Computed values

gas-phase dissociative electron attachment e⁻ + LaCl2(OtBu) → LaCl(OtBu)⁻ + Cl
functional: r²SCAN-D4//ωB97X-D3(BJ)
remark: not checked against measurements
thermochemical threshold at 0 K: 4.40 eV